Computed values

- tetragonal ruthenium palladium silicide Ru2PdSi2 [#127]: r2SCAN meta-GGA density 9.117 g/cm³, mean distance to the nearest neighbour 2.472 Å, lattice constant a 6.842 Å, lattice constant c 2.838 Å, mean distance from the Ru site to its 13 nearest neighbours 2.707 Å
- rhombohedral calcium bismuth titanium oxide CaBi2TiO6 [#146], at a pressure of 6 GPa: GGA-PBEsol static dielectric constant 33.5
- tetragonal Zr3ScCd4 intermetallic [#107]: rVV10 density of states within about 0.2 eV of the Fermi level 0.617 states/eV per atom
- tetragonal V2Cr3 intermetallic [#139], -0.5% (110) biaxial strain: MS0 volume 11.8 Å³ per atom